Within r2SCAN+rVV10, BiLi$_5$I$_2$ (space group #186) is found to have a net spin moment of 0.00 Bohr magnetons per atom.